DFT results

Calculations on n-type carriers in orthorhombic CrZnO₄ (space group Cmcm, orthorhombic) with HSE06 + SOC yield a max. power factor/τ (Seebeck magnitude ≥ 100 μV/K, T = 300 K) of 11 ×10¹⁰ W/(m K² s). Calculations on tetragonal AlNd₂O₃N (space group I4mm, tetragonal) (at 300 K) with r²SCAN yield a median mean free path of heat carriers of 39 nm, a median phonon group velocity (heat-carrying modes) of 3.6 km s⁻¹ and a median relaxation time of heat-carrying phonons of 11 ps. Calculations on monoclinic InCd₂AgS₄ (space group Cm, monoclinic) with r2SCAN+rVV10 and r2SCAN yield a stiffness coefficient c11 of 81.6 GPa, a stiffness coefficient c12 of 47.2 GPa, a stiffness coefficient c13 of 49.5 GPa, a stiffness coefficient c22 of 82.4 GPa, a stiffness coefficient c23 of 50.9 GPa and a stiffness coefficient c33 of 77.7 GPa. Calculations on orthorhombic SnZnSbP (space group I2₁2₁2₁, orthorhombic) (at 300 K) with r2SCAN+rVV10 yield a wavenumber below which vibrational modes carry 50% of the heat current of 41 cm-1 and a wavenumber below which vibrational modes carry 90% of the heat current of 76 cm-1. With r2SCAN + SOC, we obtain for valence-band holes in trigonal Mg₂SrN₂ (space group P3̄m1, trigonal) a S (300 K, doping 1e+18 cm⁻³) of 684 μV/K, a S (300 K, doping 1e+19 cm⁻³) of 486 μV/K, a S (300 K, doping 1e+20 cm⁻³) of 291 μV/K and a S (300 K, doping 1e+21 cm⁻³) of 121 μV/K. Calculations on K2CoF4 (space group C2/m) with r2SCAN+U yield an average second-order on-site IFC of K atoms of 43 N/m, an average second-order on-site IFC of Co atoms of 229 N/m and an average second-order on-site IFC of F atoms of 81 N/m. With HSE06 + SOC, we obtain for valence-band holes in trigonal Ga₂Mg₂S₅ (space group P3̄m1, trigonal) a S (300 K, doping 1e+18 cm⁻³) of 614 μV/K, a S (300 K, doping 1e+19 cm⁻³) of 418 μV/K, a S (300 K, doping 1e+20 cm⁻³) of 239 μV/K and a S (300 K, doping 1e+21 cm⁻³) of 65 μV/K. Calculations on electrons in SbOF3 (space group P-1) with r2SCAN + SOC yield a maximum PF/τ at room temperature of 3.6 ×10¹⁰ W/(m K² s), a maximum PF/τ at 600 K of 9.7 ×10¹⁰ W/(m K² s) and a maximum PF/τ at 900 K of 17 ×10¹⁰ W/(m K² s). Calculations on rhombohedral GaSc₂N (space group R3̄m, rhombohedral) with r²SCAN yield a superconducting energy gap of 0.17 meV, a relative spread of the superconducting gap of 130 %, a superconducting London penetration depth of 53 nm, a coherence length ξ of 410 nm, an electronic heat capacity coefficient renormalised by electron-phonon coupling of 7.0 mJ/(K² mol of formula units) and a Fermi-level density of states g(E_F) summed over spin of 0.49 per eV per atom. With r2SCAN+U, we obtain for TbCrO3 (space group Pnma) (at 600 K) a wavenumber below which vibrational modes carry 50% of the heat current of 66 cm-1 and a wavenumber below which vibrational modes carry 90% of the heat current of 258 cm-1. Calculations on monoclinic ZrHf₂Ca₃N₆ (space group C2/m, monoclinic) with r²SCAN yield a binding energy per atom relative to free atoms (SOC included) of 6.18 eV atom⁻¹. With r²SCAN, we obtain for beta-AlNaO₂ a stiffness coefficient c11 of 143 GPa, a stiffness coefficient c12 of 84.8 GPa, a stiffness coefficient c13 of 32.8 GPa, a stiffness coefficient c22 of 151 GPa, a stiffness coefficient c23 of 67.2 GPa and a stiffness coefficient c33 of 145 GPa. With r²SCAN, we obtain for orthorhombic Ga₂Te₃ (space group Imm2, orthorhombic) a Kurtz–Perry effective second-harmonic generation coefficient d_KP of 166 pm/V, a largest second-harmonic generation d coefficient for all-parallel polarisations of 293 pm/V and a Miller coefficient of 0.256 pm/V. Calculations on valence-band holes in monoclinic CdPbOCl₂ (space group P2₁/c, monoclinic) with r2SCAN + SOC yield a S (900 K, doping 1e+18 cm⁻³) of 776 μV/K, a S (900 K, doping 1e+19 cm⁻³) of 578 μV/K, a S (900 K, doping 1e+20 cm⁻³) of 380 μV/K and a S (900 K, doping 1e+21 cm⁻³) of 185 μV/K. Experiment gives Fe (Im-3m) a resistivity of 10 μΩ cm (298 K). With GGA-PBEsol, we obtain for bcc Fe (space group Im3̄m, cubic) a room-temperature resistivity of 5.9 μΩ-cm. Calculations on LaZn2PN4 (space group I-42m) (at 300 K) with r²SCAN yield a phonon thermal conductivity of 8.5 W/(m·K), a κ_L (isotopically pure) of 8.7 W/(m·K), a κ_lat (grain size 100 nm) of 4.8 W/(m·K), a thermal diffusivity due to phonons of 3.4 mm²/s, a constant-volume heat capacity of 2.51 MJ/(m³ K) and a heat-capacity-weighted phonon–phonon linewidth in per cent of frequency of 1.6.